At the DFT (r2SCAN) level, V3Co2Ir (C2/m) shows a lattice parameter a of 7.970 Å, a cell parameter along the b axis of 3.719 Å, a unit-cell parameter c of 5.134 Å, a D_calc of 10.49 g/cc, an average nearest-neighbour interatomic distance of 2.489 Å and a conventional unit-cell parameter β of 105.5 degrees. According to DFT (r2SCAN), Al2NP (R3m) (biaxially strained by -4.5% in the (0001) plane, cell otherwise fixed) has an E_strain of 57.54 meV per atom and an average in-plane stress (tensile positive) of -14.24 GPa. According to hybrid DFT (HSE06), intermetallic TaAl4 (R-3m) has a heat of formation of -0.07 eV atom⁻¹. At the sX-LDA level, Al2PAs (P21/m) (lattice parameters set to Ga2PAs values) shows a calculated Eg^dir of 0.659 eV. At the DFT-PBEsol level, VBaAsO6 (P312) shows a heat of formation of -2.20 eV atom⁻¹. According to DFT (LDA), Cu4Si (I4/m) (+2.25% uniaxial strain along [001]) has a frequency of the lowest Γ-point optical mode (negative values denote imaginary frequencies) of 147.8 cm⁻¹. At the DFT-PBEsol level, Cs2HfBr5I (I4mm) (+1% uniaxial strain along [110]) (remark: without LO-TO splitting) shows a top zone-centre optical mode of 195 cm⁻¹. According to DFT (LDA), 2H-WTe2 (P63/mmc) (uniaxial strain ε = -1.6% along [0001]) has a calculated Eg^dir of 1.051 eV. At the PET-OMat-S (machine-learned potential) level, intermetallic Co4Zn (I4/m) shows a cell volume per atom of 11.3 Å³/atom. At the hybrid DFT (HSE06) level, intermetallic LaAuPd2 (R3m) (lattice parameters set to LaAuCu2 values) shows a frequency of the lowest Γ-point optical mode (negative values denote imaginary frequencies) of 43.67 cm⁻¹. At the hybrid DFT (HSE06) level, calcium gold zinc silicide (CaAuZn2Si) (I4mm) shows a bulk modulus B of 77 GPa. According to DFT (r2SCAN), calcium iron copper oxide (Ca3FeCu2O6) (C2/m) has a cell volume per atom of 11.8 Å³/atom. At the HISS level, NiAs-type NbS (P63/mmc) (+3% biaxial strain in the (10-10) plane, other dimensions held) shows a frequency of the lowest Γ-point optical mode (negative values denote imaginary frequencies) of 135.2 cm⁻¹. At the DFT-PBEsol level, intermetallic TaPd6In (P4/mmm) shows a frequency of the lowest Γ-point optical mode (negative values denote imaginary frequencies) of 94.91 cm⁻¹, an ab-plane electron-phonon resistivity at 300 K of 12.74 μΩ·cm, a phonon resistivity ρph parallel to c at T = 300 K of 13.05 μΩ·cm, an electron-phonon coupling parameter of 0.060 and an electronic mean free path ℓ at 300 K of 42.60 nm. According to r2SCANh, strontium barium sulfide (Sr4BaS5) (I4/mmm) has a cell volume per atom of 28.7 Å³/atom. At the MACE-MPA-0 (machine-learned potential) level, Hf2Si3C5 (I-4m2) shows a frequency of the lowest Γ-point optical mode (negative values denote imaginary frequencies) of 56.22 cm⁻¹.